crystal & symmetry & case & theory & remark & result \\
\hline
Ti4CN & I-4m2 & - & GGA-PBEsol & - & average DOS within approximately ±0.4 eV of the Fermi level 0.589 states/eV per atom \\
monoclinic ordered W0.5Mo0.5Te2 & P21/m & - & r²SCAN+D3(BJ) & - & average DOS within approximately ±0.4 eV of the Fermi level 0.260 states/eV per atom \\
orthorhombic Al5W3 & Pmmm & Cd at the Al position (site 3 of 4), 20% Cd & r²SCAN & - & average DOS within approximately ±0.4 eV of the Fermi level 0.577 states/eV per atom \\
hexagonal TaZrB4 & P6/mmm & Hf at the Zr position, 1 in 4 & GGA-PBEsol & - & average DOS within approximately ±0.4 eV of the Fermi level 0.229 states/eV per atom \\
SnMoSe4 & P-6m2 & Bi substituting for Sn, 1 in 4 & rev-vdW-DF2 & - & average DOS within approximately ±0.4 eV of the Fermi level 0.360 states/eV per atom \\
trigonal InGa2SbBi2 & P3m1 & Ge at the Ga position (next to 4 Bi), 1 in 8 & r²SCAN & - & average DOS within approximately ±0.4 eV of the Fermi level 0.134 states/eV per atom \\
tetragonal VTiO4 & P-421m & neutral vanadium-on-Ti antisite defect, 24-atom cell & GGA-PBEsol & - & average DOS within approximately ±0.4 eV of the Fermi level 0.404 states/eV per atom; electron spin polarization in an energy window around EF 79.28 %; total magnetization of the cell 4.998 μB; maximum local spin moment 1.073 μB \\
FeSe & - & As at the Se position in a sheet, 5.56% As & DFT-LDA & doubtful & average DOS within approximately ±0.4 eV of the Fermi level 0.804 states/eV per atom \\
rhombohedral AlRu & R-3m & Ge at the Al position, under -1.5% of biaxial strain in the (111) plane, 1 in 16 & GGA-PBEsol & - & average DOS within approximately ±0.4 eV of the Fermi level 0.681 states/eV per atom \\
tetragonal TaFeLaKO6 & P4mm & N at the O position (site 1 of 4), 8.33% N & GGA-PBEsol & not the ground state & average DOS within approximately ±0.4 eV of the Fermi level 0.273 states/eV per atom; electron spin polarization in an energy window around EF -56.23 %; total magnetization of the cell 6.189 μB; maximum local spin moment 2.450 μB \\
ZrCuSiAs & P4/nmm & Hf substituting for Zr, 1 in 8 & WC & - & average DOS within approximately ±0.4 eV of the Fermi level 0.184 states/eV per atom \\
orthorhombic SnCdZn3Ag3 & Pmm2 & Ga at the Sn position, 1 in 4 & GGA-PBEsol & - & average DOS within approximately ±0.4 eV of the Fermi level 0.287 states/eV per atom \\
monoclinic WNbSe4 & Pm & - & GFN1-xTB (tight binding) & - & average DOS within approximately ±0.4 eV of the Fermi level 0.540 states/eV per atom \\
Sr2Ni2SiGe & Pmm2 & neutral Ge vacancy, 24-atom cell & r²SCAN & - & average DOS within approximately ±0.4 eV of the Fermi level 0.695 states/eV per atom \\
orthorhombic Ru2SrBaO6 & Amm2 & neutral O self-interstitial, 30-atom cell & DFT-LDA & - & average DOS within approximately ±0.4 eV of the Fermi level 0.562 states/eV per atom \\
white tin (Sn) & - & - & DFT-LDA & - & average DOS within approximately ±0.4 eV of the Fermi level 0.433 states/eV per atom \\
WZrSb2Cl2 & P-6m2 & Se substituting for Cl, 12.5% Se & DFT-LDA & doubtful: the cells may differ in a second way, such as a distortion that only some of them made, so their differences needn't come from the stated change & average DOS within approximately ±0.4 eV of the Fermi level 0.441 states/eV per atom \\
rutile WO2 & - & - & r²SCAN & doubtful & average DOS within approximately ±0.4 eV of the Fermi level 0.286 states/eV per atom \\
hexagonal Co9RhIr2 & P-62m & - & RPBE & - & average DOS within approximately ±0.4 eV of the Fermi level 1.100 states/eV per atom; electron spin polarization in an energy window around EF -31.24 %; maximum local spin moment 1.816 μB \\
monoclinic BaCsSb4 & Pm & neutral Cs-on-Ba antisite defect, 36-atom cell & GGA-PBE & - & average DOS within approximately ±0.4 eV of the Fermi level 0.396 states/eV per atom \\
monoclinic PdPt4 & C2/m & under +0.5% of biaxial strain in the (001) plane ({311} on the underlying cubic axes) & GGA-PBEsol & doubtful & average DOS within approximately ±0.4 eV of the Fermi level 1.503 states/eV per atom \\
monoclinic SnTaS3Se & Pm & Sb at the Sn position, 1 in 4 & r²SCAN+rVV10 & - & average DOS within approximately ±0.4 eV of the Fermi level 0.273 states/eV per atom \\
cubic Al12ScMg16 & I-43m & Sn at the Mg position (16-fold site), 1 in 16 & SCAN & - & average DOS within approximately ±0.4 eV of the Fermi level 0.386 states/eV per atom \\
Nb4C5 & I4/m & - & GGA-PBEsol & - & average DOS within approximately ±0.4 eV of the Fermi level 0.400 states/eV per atom \\